Calculated properties

- Ga2AlSb3 (space group Cm, no. 8), atomic ordering with Imm2 symmetry: PET-MAD-S 1.6+D3(BJ) (machine-learned potential) energy relative to the Cc ordering -0.016 meV/atom
- AsRuO3 (space group R3m, no. 160), biaxial ε∥ = +0.8%, (0001) plane: LDA lattice strain Δd/d0 of the (0001) planes -1.271 %
- Cd3SSe2 (space group I-4m2, no. 119): optB88-vdW (remark: without LO-TO splitting) highest-frequency Γ mode without LO–TO splitting 255 1/cm
- HfZr2TiSe8 (space group I-42m, no. 121): MACE-MPA-0 (machine-learned potential) average volume per atom 24.0 A^3/atom